DFT results

Q: What does LAK on r2SCAN geometries give for an O atom (bonded to 2 In and 1 Ga; 2.78 Å from the defect) at interstitial H (charge -1; as H on metal; nearest metals In at 1.9 Å, In at 2.0 Å, In at 3.6 Å, In at 3.7 Å and In at 3.7 Å) in low-density non-crystalline InGaZnO4 (mass density 5.53 g/cm³) (remark: such values missed their lab check; a learned potential made the glass; usually not the lowest form at this charge)?
A: The quadrupole coupling C_Q of ¹⁷O is 5.07 MHz.